Simulation summary

When ScIn2GaN4 [P3m1] is calculated with TPSSh, the calculated bandgap is 1.47 eV. When orthorhombic Ba2Rh2Si5Ge [Amm2] is calculated with HSE06, the E_form is -0.60 eV/atom.